Computed values

At the GFN1-xTB (tight binding) level, rhombohedral In4N3P (R3m, no. 160) shows a volume per atom of 19.6 Å³/atom.